amorphous In-Ga-Zn oxide (In:Ga:Zn = 2:1:2), Zn atom (neighbours O at 1.89, 1.98, 1.99 and 2.09 Å; nearest metal Zn at 3.20 Å), defect-free, quenched sample 6 / r²SCAN (remark: not checked against measurements; a learned potential made the glass) / initial-state Zn 1s core-level shift (CLS) from the mean Zn binding energy in the defect-free film -0.19 eV
gallium zinc oxide (amorphous, 1 Ga per 2 Zn), Zn atom (bonded to 4 O; 3.97 Å from the defect) at an O vacancy with one H 3.9 Å away (charge -1; as H on metal; the missing O was bonded to 4 Zn; the metals nearest to the vacant site are Zn at 1.6 Å, Zn at 1.8 Å, Zn at 1.9 Å, Zn at 2.1 Å and Zn at 2.9 Å) / r²SCAN (remark: not checked against measurements; a learned potential made the glass; it may ionize in a larger cell; metals trap two of the electrons, and in HSE06 such forms are almost never as stable as charge +1; without the cell's charged background, about 0.2 eV higher per unit of positive charge; with the core hole its sign may differ) / initial-state Zn 1s core-level shift (CLS) from the mean Zn binding energy in the defect-free film -0.38 eV / initial-state Zn 1s core-level binding energy shift relative to the same atom in the defect-free structure 0.11 eV
amorphous indium gallium zinc oxide with an atomic ratio of In:Ga:Zn = 5:1:3, Zn atom (bonded to 5 O; 3.29 Å from the defect) at an O vacancy holding one H (charge +1; as H on metal; the missing O was bonded to 2 In and 2 Zn; nearest metals Zn at 1.9 Å, Zn at 2.0 Å, In at 2.2 Å, In at 2.4 Å and Ga at 3.3 Å) / r²SCAN (remark: not checked against measurements; a learned potential made the glass; without the cell's charged background, about 0.2 eV higher per unit of positive charge; with the core hole its sign may differ) / initial-state Zn 1s core-level shift (CLS) from the mean Zn binding energy in the defect-free film -0.12 eV / initial-state Zn 1s core-level binding energy shift relative to the same atom in the defect-free structure -0.05 eV
indium zinc oxide (amorphous, 1 In per 3 Zn), Zn atom (bonded to 4 O; 3.42 Å from the defect) at an O vacancy holding one H (charge -1; as H on metal; the missing O was bonded to 2 In and 2 Zn; nearest metals Zn at 1.9 Å, In at 1.9 Å, Zn at 2.1 Å, In at 2.4 Å and Zn at 2.7 Å) / r²SCAN (remark: not checked against measurements; a learned potential made the glass; it may ionize in a larger cell; metals trap two of the electrons, and in HSE06 such forms are almost never as stable as charge +1; without the cell's charged background, about 0.2 eV higher per unit of positive charge; with the core hole its sign may differ) / initial-state Zn 1s core-level shift (CLS) from the mean Zn binding energy in the defect-free film 0.51 eV / initial-state Zn 1s core-level binding energy shift relative to the same atom in the defect-free structure -0.08 eV